Simulation summary

Compound, Space group, Case, Functional, Remark, Result
Y2SiO4(CO3), #2, holes, r²SCAN+SOC, "The holes are so heavy that they may hop rather than move in bands, which the calculation assumes", Seebeck coefficient S at T = 900 K and doping concentration 1e+18 cm⁻³ 795 uV/K; Seebeck coefficient S at T = 900 K and doping concentration 1e+19 cm⁻³ 597 uV/K; Seebeck coefficient S at T = 900 K and doping concentration 1e+20 cm⁻³ 398 uV/K; Seebeck coefficient S at T = 900 K and doping concentration 1e+21 cm⁻³ 195 uV/K
In7Te10, #155, holes, HSE06, -, Seebeck coefficient S at T = 900 K and doping concentration 1e+18 cm⁻³ 676 uV/K; Seebeck coefficient S at T = 900 K and doping concentration 1e+19 cm⁻³ 478 uV/K; Seebeck coefficient S at T = 900 K and doping concentration 1e+20 cm⁻³ 278 uV/K; Seebeck coefficient S at T = 900 K and doping concentration 1e+21 cm⁻³ 72 uV/K
Cd(H2PO3)2·H2O, #2, electrons, r²SCAN+SOC, -, Seebeck coefficient S at T = 900 K and doping concentration 1e+18 cm⁻³ -708 uV/K; Seebeck coefficient S at T = 900 K and doping concentration 1e+19 cm⁻³ -510 uV/K; Seebeck coefficient S at T = 900 K and doping concentration 1e+20 cm⁻³ -311 uV/K; Seebeck coefficient S at T = 900 K and doping concentration 1e+21 cm⁻³ -113 uV/K
RbBO2, #167, holes, HSE06+SOC, "The holes are so heavy that they may hop rather than move in bands, which the calculation assumes", Seebeck coefficient S at T = 900 K and doping concentration 1e+18 cm⁻³ 805 uV/K; Seebeck coefficient S at T = 900 K and doping concentration 1e+19 cm⁻³ 607 uV/K; Seebeck coefficient S at T = 900 K and doping concentration 1e+20 cm⁻³ 408 uV/K; Seebeck coefficient S at T = 900 K and doping concentration 1e+21 cm⁻³ 205 uV/K
CaCuSF, #129, electrons, r²SCAN+SOC, -, Seebeck coefficient S at T = 900 K and doping concentration 1e+18 cm⁻³ -522 uV/K; Seebeck coefficient S at T = 900 K and doping concentration 1e+19 cm⁻³ -326 uV/K; Seebeck coefficient S at T = 900 K and doping concentration 1e+20 cm⁻³ -148 uV/K
alpha-Na2S2, P-62m, holes, HSE06+SOC, -, Seebeck coefficient S at T = 900 K and doping concentration 1e+18 cm⁻³ 748 uV/K; Seebeck coefficient S at T = 900 K and doping concentration 1e+19 cm⁻³ 550 uV/K; Seebeck coefficient S at T = 900 K and doping concentration 1e+20 cm⁻³ 354 uV/K; Seebeck coefficient S at T = 900 K and doping concentration 1e+21 cm⁻³ 173 uV/K
Ag2HgSiS4, #121, electrons, HSE06+SOC, -, Seebeck coefficient S at T = 900 K and doping concentration 1e+18 cm⁻³ -449 uV/K; Seebeck coefficient S at T = 900 K and doping concentration 1e+19 cm⁻³ -257 uV/K; Seebeck coefficient S at T = 900 K and doping concentration 1e+20 cm⁻³ -108 uV/K
ordered Ge0.125Si0.875, #215, holes, r²SCAN+SOC, "The undoped crystal's own electrons and holes change the coefficient by 10 μV/K or more up to 10¹⁸ per cm³ at 600 K and up to 10¹⁹ at 900 K, and the second set's often at heavier doping and lower temperature too. Those values hang on the gap, and on giving electrons and holes the same relaxation time. r2SCAN usually makes a gap too narrow. HSE06 gives these bands a gap of 0.94 eV", Seebeck coefficient S at T = 900 K and doping concentration 1e+18 cm⁻³ 223 uV/K; Seebeck coefficient S at T = 900 K and doping concentration 1e+19 cm⁻³ 418 uV/K; Seebeck coefficient S at T = 900 K and doping concentration 1e+20 cm⁻³ 258 uV/K; Seebeck coefficient S at T = 900 K and doping concentration 1e+21 cm⁻³ 97 uV/K